Computed values

When the (11-20) surface of B2 Ga1 P2 Sb1 [P3m1, No. 156] (5.4-Å-thick slab) is calculated with r2SCAN+D4, the work function is 5.16 eV.